Simulation summary

Q: What does PBE+D3 give for the (100) surface plane of indium aluminum phosphide In4AlP5 (Imm2, #44) (8.3 Å slab) (remark: doubtful: it includes the strain energy of another functional's geometry)?
A: The γ_surf is 0.8 J/m^2.

Q: What does PET-OMat-S (machine-learned potential) give for the (11-20) surface of K2PtSi2 (P-3m1) (5.7 Å film) (remark: doubtful: the cells may differ in a second way, such as a distortion that only some of them made, so their differences needn't come from the stated change)?
A: The γ_surf is 0.2 J/m^2.

Q: What does PBEsol give for the (100) surface plane of intermetallic Cr2In (I4/mmm, #139) (9.0 Å slab)?
A: The γ_surf is 2.1 J/m^2.

Task: estimate the r2SCAN result for the (110) surface plane of SnSiO4 (C222_1, #20) (15.3 Å slab).
Answer: γ_surf 0.6 J/m^2

Task: estimate the PBEsol result for the (11-20) surface plane of silver copper chloride AgCuCl2 (P3m1, #156) (3.9 Å slab) (remark: doubtful: it includes the strain energy of another functional's geometry).
Answer: γ_surf 0.1 J/m^2

Task: estimate the PBEsol result for the (001) surface plane of epsilon-iron monosilicide (P2_13, #198) (6.6 Å slab).
Answer: γ_surf 2.5 J/m^2

Q: What does PET-OMAD-S (machine-learned potential) give for the (110) surface of Hf5CN4 (I4/m) (20.4 Å film)?
A: The γ_surf is 2.2 J/m^2.

Q: What does PET-OMat-S (machine-learned potential) give for the (100) surface plane of strontium nickel germanide SrNi2Ge2 (I4/mmm, #139) (12.4 Å slab)?
A: The γ_surf is 0.9 J/m^2.

Q: What does PET-OMAD-S (machine-learned potential) give for the (010) surface plane of disilicon carbide (Si2C) (C222_1, #20) (11.0 Å slab) (remark: doubtful: the cells may differ in a second way, such as a distortion that only some of them made, so their differences needn't come from the stated change)?
A: The γ_surf is 1.3 J/m^2.

Task: estimate the PBE result for the (010) surface plane of potassium platinum sulfide K2PtS2 (Immm, #71) (13.7 Å slab) (remark: doubtful: it includes the strain energy of another functional's geometry).
Answer: γ_surf 0.5 J/m^2

Task: estimate the PET-OMAD-S (machine-learned potential) result for the (010) surface plane of Si4C3Ge (Cm, #8) (8.1 Å slab).
Answer: γ_surf 1.3 J/m^2

Task: estimate the PET-OMAD-S+D3(BJ) (machine-learned potential) result for the (11-20) surface of In2S3 (R-3) (6.5 Å film).
Answer: γ_surf 0.6 J/m^2

Task: estimate the PBEsol result for the (100) surface plane of CuIn2PS2 (I-4m2, #119) (6.0 Å slab).
Answer: γ_surf 0.7 J/m^2

Q: What does SevenNet-0 (machine-learned potential) give for the (110) surface of FeCo4 (I4/mmm) (5.3 Å film)?
A: The γ_surf is 2.4 J/m^2.

Task: estimate the r2SCAN result for the (010) surface plane of hafnium cobalt palladium germanide Hf3CoPd2Ge3 (Amm2, #38) (11.8 Å slab).
Answer: γ_surf 2.1 J/m^2

Task: estimate the r2SCAN result for the (0001) surface plane of intermetallic HfNi3 (P6_3/mmc, #194) (12.9 Å slab) (remark: doubtful: it includes the strain energy of another functional's geometry).
Answer: γ_surf 2.3 J/m^2

When the (110) surface of GaAs (F-43m) is measured, the surface energy is 0.86 J/m² (zinc-blende, (110) face).
Task: estimate the r2SCAN result for the (110) surface plane of zinc-blende gallium arsenide (F-43m, #216) (6.1 Å slab).
Answer: γ_surf 0.8 J/m^2

Task: estimate the PBE+D3 result for the (010) surface plane of potassium copper arsenide K2CuAs (Cmcm, #63) (15.2 Å slab) (remark: doubtful: it includes the strain energy of another functional's geometry).
Answer: γ_surf 0.9 J/m^2

Task: estimate the PBEsol result for the (0001) surface of hcp La (P63/mmc) (8.9 Å film).
Answer: γ_surf 0.9 J/m^2

Task: estimate the r2SCAN+SOC result for the (010) surface of CaPtGa (Pnma) (8.8 Å film) (remark: doubtful: it includes the strain energy of another functional's geometry).
Answer: γ_surf 1.1 J/m^2

Task: estimate the PBE result for the (11-20) surface plane of calcium aluminum lead silicide CaAl2PbSi (P3m1, #156) (4.3 Å slab).
Answer: γ_surf 0.6 J/m^2

Task: estimate the PET-MAD-S 1.6+D3(BJ) (machine-learned potential) result for the (110) surface plane of magnesium tantalate (MgTa2O6) (Pmn2_1, #31) (8.9 Å slab).
Answer: γ_surf 1.7 J/m^2

Q: What does rSCAN give for the (100) surface plane of platinum digermanide (PtGe2) (Pnnm, #58) (14.4 Å slab) (remark: doubtful: it includes the strain energy of another functional's geometry)?
A: The γ_surf is 1.6 J/m^2.

Q: What does RPBE give for the (100) surface plane of In3Ga2P3As2 (Imm2, #44) (6.2 Å slab) (remark: doubtful: it includes the strain energy of another functional's geometry)?
A: The γ_surf is 0.5 J/m^2.